Computed values

formula, symmetry, case, functional, remark, relative energy vs. the run started from ferromagnetic order [meV per Fe atom]
Pb2FeNbO6, Fm-3m, spin-unpolarized, PBEsol+U, doubtful: it includes the strain energy of another functional's geometry, 2098